Relaxed structures from a DFT study of the ligand transfer F* + SiCl3(CH3) → Cl* + SiFCl2(CH3), which hands Cl to a top Hf atom (originally bonded to 5 F and 1 O) on amorphous HfO2 with 6.7 F per nm²

They can include metastable forms and reference structures, such as a clean host or a free molecule. Learned potentials proposed many of the starting structures, and made any amorphous part.

A slab (CCl3F8H9Hf28O55Si), relaxed in r2SCAN+rVV10 with the first 49 atoms held:
105
Lattice="11.0452 0 0 -0.3012 10.8186 0 0 0 30" pbc="T T F"
H 3.936 6.808 6
O 4.147 7.473 6.655
H 0.503 1.544 7.021
H 2.618 3.776 7.005
O 1.034 0.885 7.479
O 1.971 3.436 7.627
H 6.892 8.544 7.691
O 1.544 9.102 7.87
O 9.528 8.735 8.066
Hf 3.057 7.979 8.209
H 4.377 10.627 8.22
O 2.018 6.307 8.3
O 4.565 9.685 8.312
O 6.901 8.257 8.61
Hf -0.088 9.996 8.559
O 10.165 4.413 8.75
Hf 2.333 1.742 8.914
O 4.261 1.958 8.916
Hf 1.026 4.792 8.981
H 6.879 6.044 8.958
O 9.872 0.572 9.287
O 6.962 5.309 9.578
O 7.571 2.533 9.751
Hf 8.725 8.243 9.782
O 1.72 0.124 9.932
Hf 5.617 9.168 10.042
O 1.548 3.061 10.13
Hf 8.717 4.309 10.109
O 3.958 7.954 10.117
Hf 5.618 2.347 10.356
O 9.403 6.454 10.389
O 10.53 9.066 10.431
O 5.564 0.263 10.567
Hf 8.797 1.012 10.78
O 7.66 9.826 10.836
O 0.983 5.385 10.872
O 5.046 4.194 10.951
O 6.887 7.56 10.973
O 9.74 2.813 11.216
Hf 6.206 5.764 11.69
O 1.466 8.172 11.661
Hf 0.733 10.249 11.7
Hf -0.152 6.857 11.828
Hf 0.517 3.438 11.92
O 7.726 4.499 11.956
O 4.279 2.079 12.061
O 6.846 1.814 12.203
Hf 3.387 7.977 12.179
O 5.192 9.052 12.168
O 9.95 0.183 12.265
O 0.977 1.499 12.355
O 4.183 6.147 12.362
O 10.296 5.042 12.614
O 2.771 10.193 12.578
Hf 5.16 0.32 12.652
Hf 7.393 8.707 12.739
Hf 4.036 3.959 12.816
O 9.411 8.121 12.817
O 2.049 4.096 13.187
O 6.873 6.836 13.384
O 6.707 10.456 13.514
Hf 7.387 3.174 13.61
O 5.776 4.396 13.657
O 0.415 9.899 13.731
O 0.404 6.852 13.932
Hf 10.735 1.067 13.996
O 2.969 8.096 14.237
O 8.804 1.786 14.315
O -0.042 3.147 14.255
O 4.427 0.14 14.548
O 3.795 2.736 14.546
Hf 10.3 5.125 14.598
O 8.31 4.736 14.764
Hf 10.129 8.619 14.769
Hf 2.225 10.117 14.757
O 7.879 8.667 14.915
O 1.531 1.187 15.038
O 6.415 1.89 15.011
Hf 1.919 3.305 15.128
Hf 7.804 0.219 15.188
Hf 7.507 6.61 15.24
O 3.303 5.195 15.354
Hf 1.895 6.861 15.397
O 9.529 10.518 15.357
O 9.496 6.822 15.623
F 5.473 7.135 15.707
Hf 4.639 1.611 15.925
O 0.847 5.024 15.851
O 0.95 8.615 15.87
F 3.334 0.017 16.639
F 6.107 10.739 16.608
F 5.263 3.617 16.66
Hf 4.637 5.547 16.735
F 2.891 2.681 16.876
F 6.794 5.657 16.959
F 3.164 7.057 17.064
Cl 8.311 2.218 17.602
F 4.34 5.293 18.605
Cl 5.189 1.496 18.792
Si 7.104 2.131 19.271
H 6.569 4.495 19.358
C 7.022 3.783 20.048
H 8.025 4.121 20.315
Cl 7.869 0.71 20.502
H 6.407 3.737 20.948

A slab (CCl3F8H9Hf28O55Si), relaxed in r2SCAN+rVV10 with the first 49 atoms held:
105
Lattice="11.0452 0 0 -0.3012 10.8186 0 0 0 30" pbc="T T F"
H 3.936 6.808 6
O 4.147 7.473 6.655
H 0.503 1.544 7.021
H 2.618 3.776 7.005
O 1.034 0.885 7.479
O 1.971 3.436 7.627
H 6.892 8.544 7.691
O 1.544 9.102 7.87
O 9.528 8.735 8.066
Hf 3.057 7.979 8.209
H 4.377 10.627 8.22
O 2.018 6.307 8.3
O 4.565 9.685 8.312
O 6.901 8.257 8.61
Hf -0.088 9.996 8.559
O 10.165 4.413 8.75
Hf 2.333 1.742 8.914
O 4.261 1.958 8.916
Hf 1.026 4.792 8.981
H 6.879 6.044 8.958
O 9.872 0.572 9.287
O 6.962 5.309 9.578
O 7.571 2.533 9.751
Hf 8.725 8.243 9.782
O 1.72 0.124 9.932
Hf 5.617 9.168 10.042
O 1.548 3.061 10.13
Hf 8.717 4.309 10.109
O 3.958 7.954 10.117
Hf 5.618 2.347 10.356
O 9.403 6.454 10.389
O 10.53 9.066 10.431
O 5.564 0.263 10.567
Hf 8.797 1.012 10.78
O 7.66 9.826 10.836
O 0.983 5.385 10.872
O 5.046 4.194 10.951
O 6.887 7.56 10.973
O 9.74 2.813 11.216
Hf 6.206 5.764 11.69
O 1.466 8.172 11.661
Hf 0.733 10.249 11.7
Hf -0.152 6.857 11.828
Hf 0.517 3.438 11.92
O 7.726 4.499 11.956
O 4.279 2.079 12.061
O 6.846 1.814 12.203
Hf 3.387 7.977 12.179
O 5.192 9.052 12.168
O 9.953 0.184 12.261
O 0.98 1.5 12.355
O 4.183 6.146 12.364
Hf 5.159 0.318 12.646
O 10.297 5.042 12.613
O 2.772 10.19 12.572
Hf 7.389 8.709 12.744
Hf 4.036 3.958 12.817
O 9.406 8.12 12.818
O 2.049 4.096 13.19
O 6.866 6.839 13.387
O 6.704 10.461 13.521
Hf 7.389 3.178 13.613
O 5.778 4.395 13.656
O 0.417 9.898 13.73
O 0.404 6.853 13.932
Hf 10.738 1.066 13.994
O 2.97 8.099 14.236
O 8.804 1.78 14.311
O -0.041 3.146 14.255
O 4.416 0.164 14.532
O 3.798 2.742 14.548
Hf 10.303 5.126 14.598
O 8.313 4.734 14.761
Hf 10.13 8.615 14.768
Hf 2.226 10.117 14.751
O 7.872 8.665 14.926
O 1.531 1.187 15.037
O 6.438 1.908 15.05
Hf 1.923 3.304 15.13
Hf 7.803 0.232 15.195
Hf 7.503 6.606 15.241
O 9.527 10.513 15.345
O 3.306 5.199 15.367
Hf 1.9 6.862 15.401
O 9.493 6.819 15.624
F 5.48 7.149 15.734
Hf 4.639 1.608 15.93
O 0.849 5.024 15.85
O 0.945 8.613 15.869
F 5.987 10.723 16.548
F 3.035 10.817 16.631
F 5.239 3.613 16.666
Hf 4.639 5.543 16.754
F 2.893 2.657 16.879
F 6.793 5.644 16.951
F 3.171 7.085 17.054
Cl 8.467 1.492 17.813
H 6.354 9.332 18.365
F 4.265 5.302 18.603
Cl 5.234 1.565 18.824
Si 7.101 0.76 19.198
C 6.776 9.749 19.278
H 7.791 9.375 19.428
H 6.165 9.442 20.129
Cl 7.684 1.557 20.972

A slab (CCl3F8H9Hf28O55Si), relaxed in r2SCAN+rVV10 with the first 49 atoms held:
105
Lattice="11.0452 0 0 -0.3012 10.8186 0 0 0 30" pbc="T T F"
H 3.936 6.808 6
O 4.147 7.473 6.655
H 0.503 1.544 7.021
H 2.618 3.776 7.005
O 1.034 0.885 7.479
O 1.971 3.436 7.627
H 6.892 8.544 7.691
O 1.544 9.102 7.87
O 9.528 8.735 8.066
Hf 3.057 7.979 8.209
H 4.377 10.627 8.22
O 2.018 6.307 8.3
O 4.565 9.685 8.312
O 6.901 8.257 8.61
Hf -0.088 9.996 8.559
O 10.165 4.413 8.75
Hf 2.333 1.742 8.914
O 4.261 1.958 8.916
Hf 1.026 4.792 8.981
H 6.879 6.044 8.958
O 9.872 0.572 9.287
O 6.962 5.309 9.578
O 7.571 2.533 9.751
Hf 8.725 8.243 9.782
O 1.72 0.124 9.932
Hf 5.617 9.168 10.042
O 1.548 3.061 10.13
Hf 8.717 4.309 10.109
O 3.958 7.954 10.117
Hf 5.618 2.347 10.356
O 9.403 6.454 10.389
O 10.53 9.066 10.431
O 5.564 0.263 10.567
Hf 8.797 1.012 10.78
O 7.66 9.826 10.836
O 0.983 5.385 10.872
O 5.046 4.194 10.951
O 6.887 7.56 10.973
O 9.74 2.813 11.216
Hf 6.206 5.764 11.69
O 1.466 8.172 11.661
Hf 0.733 10.249 11.7
Hf -0.152 6.857 11.828
Hf 0.517 3.438 11.92
O 7.726 4.499 11.956
O 4.279 2.079 12.061
O 6.846 1.814 12.203
Hf 3.387 7.977 12.179
O 5.192 9.052 12.168
O 9.955 0.185 12.263
O 0.984 1.504 12.348
O 4.186 6.148 12.363
O 10.292 5.047 12.612
O 2.787 10.203 12.587
Hf 5.147 0.306 12.655
Hf 7.388 8.71 12.734
Hf 4.029 3.965 12.798
O 9.414 8.123 12.801
O 2.045 4.119 13.18
O 6.864 6.837 13.39
O 6.682 10.444 13.511
Hf 7.379 3.161 13.624
O 5.768 4.373 13.656
O 0.432 9.907 13.724
O 0.396 6.866 13.93
Hf 10.748 1.079 13.991
O -0.042 3.161 14.247
O 2.967 8.106 14.231
O 8.815 1.795 14.319
O 3.779 2.77 14.536
O 4.45 0.155 14.58
Hf 10.284 5.137 14.594
O 8.294 4.739 14.77
Hf 10.14 8.617 14.753
Hf 2.23 10.131 14.764
O 7.902 8.681 14.887
O 1.542 1.207 15.025
O 6.436 1.85 15.128
Hf 1.901 3.341 15.123
Hf 7.858 0.178 15.176
Hf 7.5 6.624 15.247
O 9.573 10.523 15.343
O 3.294 5.227 15.373
Hf 1.892 6.878 15.399
O 9.489 6.829 15.619
F 5.485 7.183 15.728
O 0.83 5.043 15.845
Hf 4.589 1.677 15.928
O 0.951 8.635 15.864
F 3.316 0.055 16.643
F 5.228 3.657 16.662
Hf 4.618 5.594 16.763
F 2.847 2.725 16.87
F 6.708 10.646 16.894
F 6.776 5.658 16.951
F 3.17 7.143 17.033
H 7.673 3.047 17.106
H 8.669 1.66 17.66
C 8.159 2.576 17.961
H 8.903 3.266 18.366
F 4.169 5.319 18.581
Cl 5.148 1.38 18.665
Si 6.965 2.209 19.31
Cl 6.475 3.898 20.311
Cl 7.721 0.841 20.603

A slab (CCl3F8H9Hf28O55Si), relaxed in r2SCAN+rVV10 with the first 49 atoms held:
105
Lattice="11.0452 0 0 -0.3012 10.8186 0 0 0 30" pbc="T T F"
H 3.936 6.808 6
O 4.147 7.473 6.655
H 0.503 1.544 7.021
H 2.618 3.776 7.005
O 1.034 0.885 7.479
O 1.971 3.436 7.627
H 6.892 8.544 7.691
O 1.544 9.102 7.87
O 9.528 8.735 8.066
Hf 3.057 7.979 8.209
H 4.377 10.627 8.22
O 2.018 6.307 8.3
O 4.565 9.685 8.312
O 6.901 8.257 8.61
Hf -0.088 9.996 8.559
O 10.165 4.413 8.75
Hf 2.333 1.742 8.914
O 4.261 1.958 8.916
Hf 1.026 4.792 8.981
H 6.879 6.044 8.958
O 9.872 0.572 9.287
O 6.962 5.309 9.578
O 7.571 2.533 9.751
Hf 8.725 8.243 9.782
O 1.72 0.124 9.932
Hf 5.617 9.168 10.042
O 1.548 3.061 10.13
Hf 8.717 4.309 10.109
O 3.958 7.954 10.117
Hf 5.618 2.347 10.356
O 9.403 6.454 10.389
O 10.53 9.066 10.431
O 5.564 0.263 10.567
Hf 8.797 1.012 10.78
O 7.66 9.826 10.836
O 0.983 5.385 10.872
O 5.046 4.194 10.951
O 6.887 7.56 10.973
O 9.74 2.813 11.216
Hf 6.206 5.764 11.69
O 1.466 8.172 11.661
Hf 0.733 10.249 11.7
Hf -0.152 6.857 11.828
Hf 0.517 3.438 11.92
O 7.726 4.499 11.956
O 4.279 2.079 12.061
O 6.846 1.814 12.203
Hf 3.387 7.977 12.179
O 5.192 9.052 12.168
O 9.942 0.185 12.269
O 0.98 1.488 12.346
O 4.188 6.14 12.368
Hf 5.185 0.322 12.643
O 10.285 5.05 12.598
O 2.768 10.182 12.569
Hf 4.045 3.955 12.837
O 9.399 8.121 12.819
Hf 7.387 8.707 12.751
O 2.06 4.089 13.183
O 6.862 6.835 13.39
O 6.714 10.458 13.542
Hf 7.407 3.176 13.607
O 5.785 4.374 13.677
O 0.411 9.892 13.726
O 0.397 6.858 13.925
Hf 10.736 1.061 13.989
O -0.044 3.151 14.169
O 2.972 8.091 14.232
O 8.806 1.766 14.338
O 4.427 0.133 14.518
O 3.772 2.722 14.623
Hf 10.29 5.133 14.582
Hf 2.229 10.098 14.73
O 8.309 4.731 14.756
Hf 10.129 8.601 14.764
O 7.862 8.662 14.939
O 1.539 1.177 15.03
O 6.439 1.89 14.993
Hf 1.874 3.299 15.114
Hf 7.808 0.229 15.227
Hf 7.49 6.598 15.248
O 3.312 5.179 15.331
Hf 1.916 6.837 15.398
O 9.537 10.504 15.356
O 9.485 6.813 15.618
F 5.449 7.078 15.733
O 0.838 5.03 15.815
Hf 4.688 1.554 15.915
O 0.947 8.604 15.863
F 6.242 0.045 16.614
F 3.047 10.776 16.617
F 5.328 3.528 16.707
F 10.757 2.458 16.795
Hf 4.647 5.458 16.76
F 6.795 5.602 16.935
F 3.145 6.999 17.065
Cl 2.758 2.769 17.479
H 0.028 10.302 17.509
Cl 8.474 1.176 17.968
Si 10.49 1.654 18.152
C 0.456 0.157 18.358
H 1.512 0.421 18.425
F 4.394 5.365 18.637
H -0.143 10.458 19.272
Cl 10.636 2.984 19.662

A slab (CCl3F8H9Hf28O55Si), relaxed in r2SCAN+rVV10 with the first 49 atoms held:
105
Lattice="11.0452 0 0 -0.3012 10.8186 0 0 0 30" pbc="T T F"
H 3.936 6.808 6
O 4.147 7.473 6.655
H 0.503 1.544 7.021
H 2.618 3.776 7.005
O 1.034 0.885 7.479
O 1.971 3.436 7.627
H 6.892 8.544 7.691
O 1.544 9.102 7.87
O 9.528 8.735 8.066
Hf 3.057 7.979 8.209
H 4.377 10.627 8.22
O 2.018 6.307 8.3
O 4.565 9.685 8.312
O 6.901 8.257 8.61
Hf -0.088 9.996 8.559
O 10.165 4.413 8.75
Hf 2.333 1.742 8.914
O 4.261 1.958 8.916
Hf 1.026 4.792 8.981
H 6.879 6.044 8.958
O 9.872 0.572 9.287
O 6.962 5.309 9.578
O 7.571 2.533 9.751
Hf 8.725 8.243 9.782
O 1.72 0.124 9.932
Hf 5.617 9.168 10.042
O 1.548 3.061 10.13
Hf 8.717 4.309 10.109
O 3.958 7.954 10.117
Hf 5.618 2.347 10.356
O 9.403 6.454 10.389
O 10.53 9.066 10.431
O 5.564 0.263 10.567
Hf 8.797 1.012 10.78
O 7.66 9.826 10.836
O 0.983 5.385 10.872
O 5.046 4.194 10.951
O 6.887 7.56 10.973
O 9.74 2.813 11.216
Hf 6.206 5.764 11.69
O 1.466 8.172 11.661
Hf 0.733 10.249 11.7
Hf -0.152 6.857 11.828
Hf 0.517 3.438 11.92
O 7.726 4.499 11.956
O 4.279 2.079 12.061
O 6.846 1.814 12.203
Hf 3.387 7.977 12.179
O 5.192 9.052 12.168
O 9.956 0.183 12.26
O 0.981 1.503 12.356
O 4.181 6.147 12.362
Hf 5.16 0.316 12.649
O 10.296 5.044 12.615
O 2.774 10.194 12.577
Hf 7.391 8.707 12.739
Hf 4.032 3.96 12.808
O 9.411 8.123 12.811
O 2.046 4.108 13.193
O 6.869 6.836 13.386
O 6.704 10.457 13.512
Hf 7.384 3.171 13.617
O 5.773 4.39 13.647
O 0.419 9.902 13.731
O 0.401 6.859 13.932
Hf 10.734 1.069 13.994
O 2.966 8.103 14.235
O 8.804 1.784 14.306
O -0.043 3.15 14.258
O 4.423 0.163 14.544
O 3.789 2.757 14.544
Hf 10.297 5.128 14.598
O 8.305 4.736 14.768
Hf 10.129 8.618 14.763
Hf 2.227 10.124 14.756
O 7.883 8.667 14.908
O 1.531 1.194 15.038
O 6.428 1.89 15.059
Hf 1.915 3.31 15.13
Hf 7.812 0.206 15.191
Hf 7.502 6.61 15.244
O 3.31 5.221 15.39
Hf 1.891 6.875 15.4
O 9.536 10.517 15.352
O 9.493 6.822 15.622
F 5.461 7.138 15.699
O 0.848 5.031 15.847
Hf 4.624 1.63 15.925
O 0.945 8.622 15.87
F 3.34 0.022 16.637
F 5.242 3.671 16.638
F 6.135 10.631 16.593
Hf 4.622 5.584 16.767
F 2.892 2.675 16.875
F 6.783 5.684 16.968
F 3.168 7.119 17.053
Cl 8.355 1.897 17.714
F 5.409 1.587 18.135
Si 6.783 1.543 18.999
Cl 4.202 5.248 19.084
H 6.616 3.835 19.76
Cl 6.625 10.506 19.767
C 6.704 2.863 20.25
H 5.83 2.723 20.888
H 7.601 2.85 20.869
